Simulation summary

Compound; Symmetry; Case; Functional; Result
MgTi5N6; C2/m; -; r2SCAN meta-GGA; ΔEf -1.83 eV atom⁻¹
Zr3SiO8; P-43m, No. 215; -; HSE06 hybrid DFT; calculated energy band gap 5.59 eV
Li2MgGeTe4; I-4, No. 82; -; HSEsol; net magnetic moment μ 0.00 μB/atom
lithium niobate-type ZnGeO3; -; -; PBEsol, with HSE06's band energies; "percentage of n-type resistivity due to acoustic-phonon scattering, rounded to the nearest 5% 5 %; τm (electrons) 43 fs; electron mobility μe along the most favorable axis, from full electron–phonon matrix elements 290 cm² V⁻¹ s⁻¹; magnitude of the Seebeck coefficient at an electron concentration of 10¹⁸ cm⁻³ in that model 280 μV K⁻¹; m*_DOS (electrons, HSE06 bands) 0.27 m0; μn in the basal plane of a hexagonal, trigonal or tetragonal structure 290 cm² V⁻¹ s⁻¹"
Ag8Sn3; C2/m, No. 12; -; r2SCAN meta-GGA; net magnetic moment μ 0.00 μB/atom
Os2Si3; Pbcn, No. 60; -; r2SCAN with the gap of HSE06, with independent particles; "maximum principal long-wavelength index of refraction 4.08; Wemple–DiDomenico oscillator energy 4.3 eV"
β-TeO3; -; (11-26) face; r2SCAN meta-GGA; surface energy per unit area 1.34 J/m^2
LiWP2O7; C2, No. 5; (001) face; r2SCAN+U; E_vac − E_VBM 5.49 eV
Ba2Sc2O5; Ima2, No. 46; -; r2SCAN meta-GGA; "calculated density 5.03 g/cm³; formation energy ΔEcp relative to the most competing phases 33 meV atom⁻¹; cohesive energy 6.32 eV atom⁻¹"
ilmenite-type MgGeO3; R-3; temperature: 300; HSE06 hybrid DFT; "κph at 300 K along the most thermally conductive direction, from the BTE at the HSE06 level 17.52 W m⁻¹ K⁻¹; average isotopically pure lattice thermal conductivity at 300 K (BTE, HSE06) 16.77 W m⁻¹ K⁻¹; fraction of the scattering of heat-carrying phonons arising from four-phonon (4ph) processes in an HSE06 Boltzmann transport calculation at 300 K 2.9 %; phonon mean free path at 50% cumulative lattice thermal conductivity at 300 K (BTE, HSE06) 63.0 nm; κph(300 K) along a from HSE06 Boltzmann transport calculations 17.52 W m⁻¹ K⁻¹; lattice thermal conductivity κb at 300 K from HSE06 BTE calculations 17.52 W m⁻¹ K⁻¹"
La2PtZn; P21/m, No. 11; -; r2SCAN meta-GGA; net magnetic moment μ 0.00 μB/atom
Y2ON; R-3m, No. 166; -; r2SCAN meta-GGA; "minimum ħω_p over polarizations 5.40 eV; ratio of the second-largest to the largest principal plasma energy 1; fraction of incident solar radiation absorbed by a flat surface 26 %; luminous transmittance in daylight (10 nm film) 87 %; −ε′/ε″ (633 nm) 4.19; optical reflectance for 633 nm light 85 %"
Zr4TcZn3; P4/mmm, No. 123; -; r2SCAN meta-GGA; average volume per atom 18.3 Å^3/atom
Mn3Co4Si; R-3m, No. 166; -; r2SCAN meta-GGA; net magnetic moment μ 1.62 μB/atom
SrLa2Ga6; P6/mmm, No. 191; spin-orbit: if heavy; isotropic Eliashberg theory in r2SCAN; superconducting transition temperature from isotropic Eliashberg theory 0.3 K
BaBi2O6; P-31m; -; an independent-particle absorption spectrum (r2SCAN, shifted to HSE06's gap); calculated optical absorption edge minus bandgap 0.50 eV